Computed values

When AlC₃NH₈Cl₂ (space group P-1) is calculated with r2SCAN+rVV10, the electrons per atom (filled shells, C 2p) is 3.2, the band centre from the valence band top (filled shells, C 2p) is -3.70 eV, the electrons per atom (filled shells, Cl 3p) is 5.5 and the band centre from the valence band top (filled shells, Cl 3p) is -1.57 eV. We ran r2SCAN on La₂Cu₆P₃ (space group P-62m) and found that its electrons per atom (filled shells, P 3p) is 4.0 and its band centre from the Fermi level (filled shells, P 3p) is -3.97 eV. We ran r2SCAN on Ti₄FeSb₂ (space group I4/mcm) and found that its electrons per atom (filled shells, Ti 3d) is 3.0, its band centre from the Fermi level (filled shells, Ti 3d) is -1.66 eV, its electrons per atom (filled shells, Fe 3d) is 6.8, its band centre from the Fermi level (filled shells, Fe 3d) is -2.45 eV, its electrons per atom (filled shells, Sb 5s) is 1.6 and its band centre from the Fermi level (filled shells, Sb 5s) is -9.83 eV. We ran r2SCAN on W3Pt11 (space group Amm2) and found that its electrons per atom (filled shells, W 5d) is 4.8, its band centre from the Fermi level (filled shells, W 5d) is -3.72 eV, its electrons per atom (filled shells, Pt 5d) is 8.9 and its band centre from the Fermi level (filled shells, Pt 5d) is -3.97 eV. We ran r2SCAN+rVV10 on Ba₆AsTe₂At₃ (space group C2/m) and found that its electrons per atom (filled shells, Ba 5p) is 5.9, its band centre from the Fermi level (filled shells, Ba 5p) is -15.00 eV, its electrons per atom (filled shells, As 4s) is 1.8, its band centre from the Fermi level (filled shells, As 4s) is -10.21 eV, its electrons per atom (filled shells, As 4p) is 5.0 and its band centre from the Fermi level (filled shells, As 4p) is -2.30 eV. We ran r2SCAN+rVV10 on K₃BAs₂ (space group C2/c) and found that its electrons per atom (filled shells, K 3p) is 6.0, its band centre from the valence band top (filled shells, K 3p) is -14.48 eV, its electrons per atom (filled shells, B 2p) is 2.5, its electrons per atom (filled shells, As 4s) is 1.6, its band centre from the valence band top (filled shells, As 4s) is -9.73 eV and its electrons per atom (filled shells, As 4p) is 4.1. We ran r2SCAN on In₃VO₇ (space group Cmcm) and found that its electrons per atom (filled shells, In 5s) is 0.6, its band centre from the valence band top (filled shells, In 5s) is -4.63 eV, its electrons per atom (filled shells, In 5p) is 0.7, its band centre from the valence band top (filled shells, In 5p) is -2.96 eV, its electrons per atom (filled shells, V 3d) is 2.8 and its band centre from the valence band top (filled shells, V 3d) is -3.85 eV. When LiTcF5 (space group C2/c) is calculated with r2SCAN, the electrons per atom (filled shells, Tc 4d) is 4.5, the band centre from the valence band top (filled shells, Tc 4d) is -3.52 eV, the electrons per atom (filled shells, F 2p) is 5.6 and the band centre from the valence band top (filled shells, F 2p) is -4.32 eV. When Gd2YCuAl3Si2 (space group Amm2) is calculated with r2SCAN, the electrons per atom (filled shells, Cu 3d) is 9.7, the band centre from the Fermi level (filled shells, Cu 3d) is -3.82 eV, the electrons per atom (filled shells, Al 3p) is 2.2, the band centre from the Fermi level (filled shells, Al 3p) is -3.36 eV, the electrons per atom (filled shells, Si 3p) is 2.9 and the band centre from the Fermi level (filled shells, Si 3p) is -2.85 eV. When PtRuO₄ (space group I4₁md) is calculated with r2SCAN, the electrons per atom (filled shells, Pt 5d) is 7.6, the band centre from the valence band top (filled shells, Pt 5d) is -4.70 eV, the electrons per atom (filled shells, Ru 4d) is 5.9, the band centre from the valence band top (filled shells, Ru 4d) is -3.52 eV, the electrons per atom (filled shells, O 2p) is 4.8 and the band centre from the valence band top (filled shells, O 2p) is -4.99 eV. When Cu₂CdSiTe₂Se₂ (space group Fmm2) is calculated with r2SCAN+rVV10, the electrons per atom (filled shells, Cu 3d) is 9.8, the band centre from the valence band top (filled shells, Cu 3d) is -2.12 eV, the electrons per atom (filled shells, Cd 4d) is 10, the band centre from the valence band top (filled shells, Cd 4d) is -9.13 eV, the electrons per atom (filled shells, Si 3p) is 2.4 and the electrons per atom (filled shells, Te 5s) is 1.8. When InSb₂Te (space group P4/mmm) is calculated with r2SCAN+rVV10, the electrons per atom (filled shells, In 5s) is 1.4, the band centre from the Fermi level (filled shells, In 5s) is -5.06 eV, the electrons per atom (filled shells, In 5p) is 1.7, the electrons per atom (filled shells, Sb 5s) is 1.7, the band centre from the Fermi level (filled shells, Sb 5s) is -9.20 eV and the electrons per atom (filled shells, Sb 5p) is 3.2.